HSE06 on r2SCAN geometries run on amorphous oxide of Ga and Zn in the atomic ratio 1:5, Zn atom (neighbours O at 1.90, 2.01, 2.02 and 2.13 Å; nearest metal Zn at 2.85 Å; 3.02 Å from the defect) at an O vacancy (charge +1; the missing O was bonded to 2 Ga and 1 Zn; nearest metals Ga at 1.6 Å, Zn at 2.0 Å, Ga at 2.9 Å, Zn at 3.0 Å and Ga at 3.4 Å) (remark: not checked against measurements; a learned potential made the glass; the isotropic part lacks core polarization; this form is never the stable one in HSE06) finished: isotropic HFCC of ⁶⁷Zn = -7.0 MHz, ⁶⁷Zn hyperfine principal value (smallest in magnitude) = -6.1 MHz, principal ⁶⁷Zn HFCC (middle in magnitude) = -7.3 MHz, ⁶⁷Zn HFC tensor principal value of greatest magnitude = -7.6 MHz
HSE06 on r2SCAN geometries run on amorphous oxide of Ga and Zn in the atomic ratio 1:2, Zn atom (neighbours O at 1.93, 2.07, 2.10 and 2.20 Å; nearest metal Ga at 2.86 Å; 1.91 Å from the defect) at an O vacancy (charge +1; the missing O was bonded to 2 Ga and 1 Zn; nearest metals Ga at 1.7 Å, Zn at 1.9 Å, Zn at 2.5 Å, Ga at 3.2 Å and Zn at 3.6 Å) (remark: not checked against measurements; a learned potential made the glass; the isotropic part lacks core polarization; this form is never the stable one in HSE06) finished: isotropic HFCC of ⁶⁷Zn = 101 MHz, ⁶⁷Zn hyperfine principal value (smallest in magnitude) = 92.0 MHz, principal ⁶⁷Zn HFCC (middle in magnitude) = 96.0 MHz, ⁶⁷Zn HFC tensor principal value of greatest magnitude = 115 MHz
LAK on r2SCAN geometries run on amorphous InGaZnO₄ cooled from the melt at 270 K/ps, Zn atom (neighbours O at 1.91, 1.95 and 1.96 Å; H at 1.71 Å; nearest metal Zn at 2.81 Å; 1.71 Å from the defect) at interstitial H (charge 0; as H on metal; nearest metals Zn at 1.7 Å, Zn at 1.9 Å, In at 2.7 Å, Ga at 2.9 Å and Ga at 3.1 Å) (remark: a learned potential made the glass; the structure isn't a minimum in HSE06; the isotropic part lacks core polarization; this form is never the stable one in HSE06) finished: isotropic HFCC of ⁶⁷Zn = 0.1 MHz, ⁶⁷Zn hyperfine principal value (smallest in magnitude) = -6.4 MHz, principal ⁶⁷Zn HFCC (middle in magnitude) = -13.2 MHz, ⁶⁷Zn HFC tensor principal value of greatest magnitude = 20.1 MHz
HSE06 on r2SCAN geometries run on amorphous indium gallium zinc oxide with an atomic ratio of In:Ga:Zn = 1:1:2, Zn atom (neighbours O at 1.84, 1.92 and 1.95 Å; nearest metal In at 2.89 Å; 2.16 Å from the defect) at an O vacancy (charge +1; the missing O was bonded to 1 In, 1 Ga and 2 Zn; nearest metals Ga at 1.7 Å, Zn at 2.2 Å, In at 2.4 Å, Zn at 2.9 Å and Ga at 3.2 Å) (remark: not checked against measurements; a learned potential made the glass; the isotropic part lacks core polarization; this form is never the stable one in HSE06) finished: isotropic HFCC of ⁶⁷Zn = 31.0 MHz, ⁶⁷Zn hyperfine principal value (smallest in magnitude) = 25.2 MHz, principal ⁶⁷Zn HFCC (middle in magnitude) = 26.9 MHz, ⁶⁷Zn HFC tensor principal value of greatest magnitude = 40.8 MHz
LAK on r2SCAN geometries run on amorphous oxide of In and Zn in the atomic ratio 1:3, Zn atom (neighbours O at 1.91, 1.92 and 2.01 Å; nearest metal Zn at 3.01 Å; 2.0 Å from the defect) at an O vacancy (charge +1; the missing O was bonded to 1 In and 3 Zn; nearest metals Zn at 1.8 Å, Zn at 2.0 Å, Zn at 2.4 Å, In at 2.6 Å and Zn at 3.1 Å) (remark: not checked against measurements; a learned potential made the glass; it may ionize in a larger cell; the isotropic part lacks core polarization; this form is never the stable one in HSE06) finished: isotropic HFCC of ⁶⁷Zn = 128 MHz, ⁶⁷Zn hyperfine principal value (smallest in magnitude) = 119 MHz, principal ⁶⁷Zn HFCC (middle in magnitude) = 122 MHz, ⁶⁷Zn HFC tensor principal value of greatest magnitude = 144 MHz
r2SCAN run on amorphous oxide of In and Zn in the atomic ratio 1:1, Zn atom (neighbours O at 1.95, 1.97, 1.98 and 2.03 Å; H at 1.74 Å; nearest metal Zn at 2.92 Å; 1.74 Å from the defect) at interstitial H (charge 0; as H on metal; nearest metals Zn at 1.7 Å, Zn at 1.8 Å, In at 3.0 Å, In at 3.1 Å and Zn at 3.2 Å) (remark: a learned potential made the glass; the structure isn't a minimum in HSE06; the isotropic part lacks core polarization; this form is never the stable one in HSE06) finished: isotropic HFCC of ⁶⁷Zn = -57.6 MHz, ⁶⁷Zn hyperfine principal value (smallest in magnitude) = -42.0 MHz, principal ⁶⁷Zn HFCC (middle in magnitude) = -55.8 MHz, ⁶⁷Zn HFC tensor principal value of greatest magnitude = -75.1 MHz
HSE06 on r2SCAN geometries run on amorphous In-Ga-Zn oxide (In:Ga:Zn = 2:1:2), Zn atom (neighbours O at 1.83, 1.85 and 1.97 Å; nearest metal Zn at 2.66 Å; 2.31 Å from the defect) at an O vacancy (charge +1; the missing O was bonded to 1 In and 3 Zn; nearest metals In at 2.2 Å, Zn at 2.2 Å, Zn at 2.3 Å, Zn at 2.5 Å and Zn at 3.7 Å) (remark: not checked against measurements; a learned potential made the glass; it may ionize in a larger cell; the isotropic part lacks core polarization; this form is never the stable one in HSE06) finished: isotropic HFCC of ⁶⁷Zn = 3.5 MHz, ⁶⁷Zn hyperfine principal value (smallest in magnitude) = 1.8 MHz, principal ⁶⁷Zn HFCC (middle in magnitude) = 3.2 MHz, ⁶⁷Zn HFC tensor principal value of greatest magnitude = 5.6 MHz
r2SCAN run on amorphous oxide of Ga and Zn in the atomic ratio 5:1, Zn atom (neighbours O at 1.88, 1.89 and 2.03 Å; nearest metal Ga at 3.02 Å; 3.93 Å from the defect) at an O vacancy (charge +1; the missing O was bonded to 3 Ga; nearest metals Ga at 1.6 Å, Ga at 1.7 Å, Ga at 2.6 Å, Ga at 3.3 Å and Ga at 3.4 Å) (remark: not checked against measurements; a learned potential made the glass; the structure isn't a minimum in HSE06; the isotropic part lacks core polarization; this form is never the stable one in HSE06) finished: isotropic HFCC of ⁶⁷Zn = -6.3 MHz, ⁶⁷Zn hyperfine principal value (smallest in magnitude) = -5.4 MHz, principal ⁶⁷Zn HFCC (middle in magnitude) = -5.9 MHz, ⁶⁷Zn HFC tensor principal value of greatest magnitude = -7.5 MHz